DFT results

Formula	Symmetry	System	Method	Remark	Mean electron mass [m_e]
GeSi5N8	Pm	-0.75% biaxial strain in the (001) plane	DFT (PBE)	-	0.47
ordered Mg2Sn0.5Si0.5O4	No. 216	under biaxial strain of -2.4% in the (001) plane, other dimensions fixed	DFT (PBEsol)	-	0.35
ordered Ba0.5Sr0.5ZrO3	No. 225	-	DFT (PBEsol)	-	0.49
ordered Ba0.5Sr0.5HfO3	No. 123	[110] axis strained by +2%, remaining dimensions unchanged	DFT (PBE)	doubtful: the cells may differ in a second way, such as a distortion that only some of them made, so their differences needn't come from the stated change	0.51